formula  space group  system  functional  result
CaGe2Ir  R-3m  -  MACE-MPA-0 (machine-learned potential)  shear modulus (VRH average) 18.81 GPa; Hill-averaged Young's modulus 51.92 GPa; elastic tensor component C11 146.9 GPa; elastic tensor component C12 84.85 GPa; elastic tensor component C13 42.03 GPa; elastic tensor component C33 76.71 GPa
Al2As7In5  R3m  -  HSE06 hybrid DFT  effective mass of electrons 0.05 m_0
AuBrCa2O2  R-3m  -1.5% (0001) biaxial strain  AM05  theoretical Eg 3.0 eV
NbO4Ti  I-4m2  [001] axis strained uniaxially by -1%  SevenNet-0 (machine-learned potential)  minimum optical phonon frequency ω_min at the Γ point (imaginary modes negative) 77.31 cm⁻¹
K2SnNbO6  Fm-3m  -  PET-OMAD-S (machine-learned potential)  average volume per atom 13 Å3/atom
B2KNbO6  R-3  -  SevenNet-l3i5 (machine-learned potential)  ΔEf -2.5 eV per atom
AgI5Zn2  P1  -  DSH  theoretical Eg 4.5 eV
Ir5Ni  P4/mmm  -  PET-OMat-S (machine-learned potential)  ΔEf 0.0 eV per atom